NH2 on (2×2)-reconstructed InP(100) with one H per surface P dimer, coverage 0.72 × 10¹⁴ cm⁻², molecular state; r²SCAN+rVV10 (remark: a self-trapped state could be lower; the gap nearly closes, so it's sensitive to the cell and method; at best metastable, as a reacted form is lower in r2SCAN+rVV10); shortest N-P bond length between adsorbate and surface: 1.69 Å; largest change in d(N–H) from the free to the adsorbed molecule: -0.015 Å